We ran PBEsol on HSE06 geometries on the (C_O–La_Hf) defect complex in baddeleyite-type HfO2 (charge 0, spin 1/2, on the O site with 4 Hf at a mean 2.20 Å, about C1 symmetry, nucleus: Hf with 6 O at 2.00 to 2.35 Å and 1 C at 2.13 Å, 2.13 Å from the atom with the most spin) and found that its Voronoi spin population of the atom is 0.009 electrons. We ran DFT-HSE06 on the (N_As–Se_As) defect complex in zinc-blende GaAs (F-43m) (charge 0, spin 1/2, about Cs symmetry, nucleus: Se with 4 Ga at 2.53 to 2.70 Å, part of the defect, 2.7 Å from the atom with the most spin) (remark: this charge is never the stable one; the cell is far too small for this state) and found that its Voronoi spin population of the atom is 0.018 electrons, its atomic s spin population ρs (PAW sphere) is 0.002 electrons, its net p-electron spin within the atom's projector augmented-wave sphere is 0.005 electrons and its d-projected spin magnetization within the atom's PAW sphere is 0.001 electrons. When the (O_P–S_P) defect complex in zinc-blende InP (F-43m) (charge +1, spin 1/2, about Cs symmetry, nucleus: In with 4 P at 2.55 to 2.58 Å, 4.39 Å from the atom with the most spin, mean of 2 alike) is calculated with PBEsol on HSE06 geometries (remark: this charge is never the stable one), the Voronoi spin population of the atom is 0.012 electrons. We ran DFT-HSE06 on the (Si_Zr–Si_Zr) defect complex in monoclinic ZrO2 (P2_1/c) (charge +1, spin 1/2, about C1 symmetry, nucleus: Si with 4 O at 1.64 to 1.66 Å, part of the defect, 2.89 Å from the atom with the most spin) and found that its Voronoi spin population of the atom is -0.004 electrons, its atomic s spin population ρs (PAW sphere) is -0.002 electrons, its net p-electron spin within the atom's projector augmented-wave sphere is -0.004 electrons and its d-projected spin magnetization within the atom's PAW sphere is 0.001 electrons. We ran PBEsol on HSE06 geometries on the (Ca_Y–Hf_Y) defect complex in bixbyite Y2O3 (charge -1, spin 1/2, on the Y site with 6 O at a mean 2.28 Å and the Y site with 6 O at a mean 2.28 Å, about C1 symmetry, nucleus: Y with 6 O at 2.27 to 2.35 Å, with the most spin) and found that its Voronoi spin population of the atom is 0.165 electrons. When the Cd_Si defect in zinc-blende SiGe (F-43m) (an ordered alloy, charge 0, spin 1, about C3v symmetry, nucleus: Si with 4 Ge at 2.38 to 2.41 Å, 2.38 Å from the atom with the most spin, mean of 6 alike) is calculated with r2SCAN on HSE06 geometries (remark: the ground state is unsure; probably depends on the cell's size), the Voronoi spin population of the atom is 0.031 electrons. We ran PBEsol on HSE06 geometries on the Re_Si defect in alpha-quartz SiO2 (charge 0, spin 1/2, about C2 symmetry, nucleus: Si with 4 O at 1.61 to 1.62 Å, 3.11 Å from the atom with the most spin, mean of 2 alike) and found that its Voronoi spin population of the atom is 0.007 electrons. We ran DD-PBE0 on HSE06 geometries on the (S_Si–Sb_Si) defect complex in Si-I (charge 0, spin 1/2, about C3v symmetry, nucleus: Si with 4 Si at 2.34 to 2.36 Å, 5.83 Å from the atom with the most spin, mean of 3 alike) (remark: the cell is far too small for this state) and found that its Voronoi spin population of the atom is 0.005 electrons. When a substitutional vanadium impurity at the Si site paired with a missing C atom in 4H-SiC (4H polytype, charge +1, spin 1, on the hexagonal site of C and the hexagonal site of Si, about C3v symmetry, nucleus: Si with 4 C at 1.88 to 1.89 Å, 3.28 Å from the atom with the most spin, mean of 3 alike) is calculated with DFT-HSE06, the Voronoi spin population of the atom is 0.005 electrons, the atomic s spin population ρs (PAW sphere) is 0.002 electrons and the net p-electron spin within the atom's projector augmented-wave sphere is 0.003 electrons. We ran PBEsol on HSE06 geometries on the Cr_Al defect in wurtzite AlN (P6_3mc) (charge 0, spin 3/2, about Cs symmetry, nucleus: Cr with 4 N at 1.95 to 1.98 Å, part of the defect and with the most spin) and found that its Voronoi spin population of the atom is 2.655 electrons. We ran r2SCAN on HSE06 geometries on the (Mg_Ga–v_P) defect complex in zinc-blende GaP (F-43m) (charge +1, spin 1/2, about C3v symmetry, nucleus: Ga with 4 P at 2.36 to 2.39 Å, 3.67 Å from the atom with the most spin, mean of 3 alike) (remark: this charge is never the stable one) and found that its Voronoi spin population of the atom is 0.006 electrons. When the (Be_B–Si_B) defect complex in h-BN (P6_3/mmc) (at the measured lattice, charge -1, spin 1/2, about C1 symmetry, nucleus: Si with 3 N at 1.66 to 1.70 Å, part of the defect and with the most spin) is calculated with PBEsol on HSE06 geometries (remark: this charge is never the stable one), the Voronoi spin population of the atom is 0.529 electrons. We ran r2SCAN on HSE06 geometries on the (O_C–O_C) defect complex in cubic diamond (C) (charge -1, spin 1/2, about Cs symmetry, nucleus: C with 4 C at 1.53 to 1.55 Å, 2.33 Å from the atom with the most spin, mean of 2 alike) and found that its Voronoi spin population of the atom is 0.035 electrons. When Hf on Al's site next to La on Al's site in alpha-Al2O3 (R-3c) (charge 0, spin 1/2, about C3 symmetry, nucleus: Hf with 6 O at 2.06 to 2.11 Å, part of the defect and with the most spin) is calculated with r2SCAN on HSE06 geometries, the Voronoi spin population of the atom is 0.512 electrons. When the (Si_Hf–v_O) defect complex in HfZrO4 (Pc) (polar orthorhombic phase, Hf and Zr in alternate (001) planes, charge -1, spin 1/2, on the O site with 2 Hf and 1 Zr at a mean 2.11 Å, about C1 symmetry, nucleus: Si with 2 O at 1.72 to 1.73 Å, part of the defect and with the most spin) is calculated with r2SCAN on HSE06 geometries, the Voronoi spin population of the atom is 0.465 electrons. When Hf on La's site next to a vacancy of O in hexagonal La2O3 (P-3m1) (charge 0, spin 1/2, on the O site with 4 La at a mean 2.39 Å, about Cs symmetry, nucleus: La with 7 O at 2.37 to 2.88 Å, 3.75 Å from the atom with the most spin, mean of 2 alike) is calculated with PBEsol on HSE06 geometries (remark: this charge is never the stable one), the Voronoi spin population of the atom is 0.043 electrons. We ran r2SCAN on HSE06 geometries on the Hg_Si defect in β-Si3N4 (charge 0, spin 1, about Cs symmetry, nucleus: Hg with 4 N at 2.04 to 2.16 Å, part of the defect, 2.16 Å from the atom with the most spin) and found that its Voronoi spin population of the atom is 0.129 electrons. We ran r2SCAN on HSE06 geometries on the Mn_Ge defect in diamond-cubic Ge (at the measured lattice, charge -2, spin 5/2, about Td symmetry, nucleus: Ge with 4 Ge at 2.44 to 2.45 Å, 8.0 Å from the atom with the most spin, mean of 12 alike) and found that its Voronoi spin population of the atom is 0.005 electrons. When Co on Ga's site in InGaZnO4 (P2/m) (Ga and Zn ordered in rows, charge -1, spin 3/2, about Cs symmetry, nucleus: Ga with 5 O at 1.85 to 2.20 Å, 3.31 Å from the atom with the most spin, mean of 2 alike) is calculated with PBEsol on HSE06 geometries, the Voronoi spin population of the atom is 0.005 electrons. When the Zn_Sn defect in cassiterite (SnO2) (charge -1, spin 1/2, about Cs symmetry, nucleus: Sn with 6 O at 2.06 to 2.07 Å, 3.72 Å from the atom with the most spin) is calculated with PBEsol on HSE06 geometries, the Voronoi spin population of the atom is -0.001 electrons. We ran DD-PBE0 on HSE06 geometries on the P_Si defect in zircon (ZrSiO4) (charge 0, spin 1/2, about Cs symmetry, nucleus: Zr with 8 O at 2.19 to 2.33 Å, with the most spin) (remark: this charge is never the stable one) and found that its Voronoi spin population of the atom is 0.723 electrons. We ran r2SCAN on HSE06 geometries on Fe on Ga's site next to Sc on Ga's site in wurtzite GaN (P63mc) (charge 0, spin 5/2, about C1 symmetry, nucleus: Sc with 4 N at 2.05 to 2.07 Å, part of the defect, 3.21 Å from the atom with the most spin) and found that its Voronoi spin population of the atom is 0.028 electrons.